* tetragonal CdTe(110) slab (P42/mnm, No. 136), d_slab = 8.4 Å: PET-MAD-S 1.6 (machine-learned potential) surface energy 0.85 J/m2